First-principles data

Formula; System; Functional; Remark; Result
La2Si2O7 glass; one H2 molecule, at one cell's bottleneck, in a ring of 2 La, 4 Si and 6 O atoms, centred 1.79 Å from the nearest atom of the undisturbed glass, closest contact H to O 2.05 Å, at the transition state; r²SCAN+rVV10; "a learned potential made the glass; bonds of the glass change"; "Bader charge of the molecule -0.01 e; bond length in the molecule 0.737 Å; largest displacement of an atom of the glass 1.08 Å; strain energy of the glass 0.31 eV"
As2Se3 glass; one N2 molecule, at the transition state in the bottleneck of one simulation cell, centered 2.44 Å from the nearest atom of the unperturbed glass, shortest contact N···Se 2.86 Å; r²SCAN+rVV10; "a learned potential made the glass; the top is approximate, as no saddle converged"; "Bader charge of the molecule -0.09 e; bond length in the molecule 1.116 Å; largest displacement of an atom of the glass 0.99 Å; strain energy of the glass 0.46 eV"
ZrO2 glass; one triplet O2 molecule, at the transition state in the bottleneck of one simulation cell, centered 0.95 Å from the nearest atom of the unperturbed glass, shortest contact O···Zr 2.18 Å; r²SCAN+rVV10; "a learned potential made the glass; bonds of the glass change; the search can miss sites where the gas takes an electron or reacts; for the intact gas, which may also react with the glass; the gas reacts beyond the saddle; a structure isn't fully relaxed; the gas is partly an ion, which semilocal DFT favours; some of the gas's spin passes to the glass; the top is approximate, as no saddle converged"; "Bader charge of the molecule -0.92 e; share of the free molecule's spin that stays on it 0.38; bond length in the molecule 1.379 Å; largest displacement of an atom of the glass 2.03 Å; strain energy of the glass 4.14 eV"
GeS2 glass; one CO2 molecule, static geometry at the minimum-energy site of one simulation cell, centre 2.67 Å from the closest atom of the guest-free glass, closest contact O···Ge = 2.52 Å; r²SCAN+rVV10; a learned potential made the glass; "Bader charge of the molecule -0.05 e; longest bond length in the molecule 1.178 Å; largest displacement of an atom of the glass 0.42 Å; strain energy of the glass 0.11 eV"
porous carbon-doped oxide (SiCOH) with a methyl-to-silicon ratio of 2:3 (Si27C18O45H54 supercell); one NO molecule, at the transition state in the bottleneck of one simulation cell, centered 2.6 Å from the nearest atom of the unperturbed glass, shortest contact N···H 2.72 Å; r²SCAN+rVV10; "the glass is a bond-switching model; the search can miss sites where the gas takes an electron or reacts; the top is approximate, as no saddle converged"; "Bader charge of the molecule -0.01 e; share of the free molecule's spin that stays on it 0.99; bond length in the molecule 1.165 Å; largest displacement of an atom of the glass 0.29 Å; strain energy of the glass 0.01 eV"
a-SiO_x with x = 1.75 (simulation cell: Si40O70); one N2 molecule, static geometry at the minimum-energy site of one simulation cell, centre 3.4 Å from the closest atom of the guest-free glass, closest contact N···O = 3.31 Å; r²SCAN+rVV10; the glass is a bond-switching model; "Bader charge of the molecule 0.00 e; bond length in the molecule 1.112 Å; largest displacement of an atom of the glass 0.03 Å; strain energy of the glass 0.00 eV"
Sc2O3 glass; one N2 molecule, at one cell's bottleneck, in a ring of 4 Sc and 4 O atoms, centred 1.25 Å from the nearest atom of the undisturbed glass, closest contact N to O 2.25 Å, at the transition state; r²SCAN+rVV10; "a learned potential made the glass; bonds of the glass change; for the intact gas, which may also react with the glass; one of the path's saddles is unconfirmed, so the barrier may be too low; a lower path may be missing"; "Bader charge of the molecule -0.20 e; bond length in the molecule 1.123 Å; largest displacement of an atom of the glass 1.68 Å; strain energy of the glass 2.26 eV; strain energy that stays once the gas is removed 1.20 eV"
GeSe2 glass; one CO molecule, static geometry at the minimum-energy site of one simulation cell, centre 3.29 Å from the closest atom of the guest-free glass, closest contact C···Se = 3.41 Å; r²SCAN+rVV10; a learned potential made the glass; "Bader charge of the molecule -0.06 e; bond length in the molecule 1.139 Å; largest displacement of an atom of the glass 0.24 Å; strain energy of the glass 0.02 eV"
boron-doped amorphous silica (4 B per 15 Si, Si30B8O72 supercell); one CO2 molecule, static geometry at the minimum-energy site of one simulation cell, centre 2.8 Å from the closest atom of the guest-free glass, closest contact C···O = 2.84 Å; r²SCAN+rVV10; the glass is a bond-switching model; "Bader charge of the molecule -0.03 e; longest bond length in the molecule 1.172 Å; largest displacement of an atom of the glass 0.09 Å; strain energy of the glass 0.02 eV"
SiO2 (amorphous, ordinary density, from bond switching); one Cl2 molecule, static geometry at the minimum-energy site of one simulation cell, centre 2.79 Å from the closest atom of the guest-free glass, closest contact Cl···O = 3.02 Å; r²SCAN+rVV10; the glass is a bond-switching model; "Bader charge of the molecule 0.01 e; bond length in the molecule 1.980 Å; largest displacement of an atom of the glass 0.41 Å; strain energy of the glass 0.13 eV"
TiSi2O6 glass; one triplet O2 molecule, energetically preferred site in one glass model, centered 3.09 Å from the nearest atom of the unperturbed network, closest approach O–O at 3.04 Å, guest at rest; r²SCAN+rVV10; "a learned potential made the glass; the search can miss sites where the gas takes an electron or reacts"; "Bader charge of the molecule -0.02 e; share of the free molecule's spin that stays on it 0.99; bond length in the molecule 1.225 Å; largest displacement of an atom of the glass 0.02 Å; strain energy of the glass 0.00 eV"
Hf2Si2O5N2 glass; one H2 molecule, static geometry at the minimum-energy site of one simulation cell, centre 2.54 Å from the closest atom of the guest-free glass, closest contact H···N = 2.41 Å; r²SCAN+rVV10; a learned potential made the glass; "Bader charge of the molecule 0.00 e; bond length in the molecule 0.757 Å; largest displacement of an atom of the glass 0.14 Å; strain energy of the glass 0.05 eV"